YPb<sub>2</sub>TaO<sub>6</sub> [No. 38] (uniaxially strained by +1.5% along [010]) was studied in PBE (remark: without LO-TO splitting), where its highest Γ-point phonon frequency equals 772 cm-1.